First-principles data

1. GeRuO<sub>3</sub> (space group Cm): r2SCAN volume 10.1 A^3/atom
2. Cu<sub>2</sub>Pd<sub>3</sub>Te<sub>4</sub> (space group P-3m1): r2SCAN+rVV10 calculated density 8.55 g/cm³, energy relative to competing phases 63 meV per atom, atomization energy per atom 3.73 eV/atom, DOS at the Fermi level 0.49 per eV per atom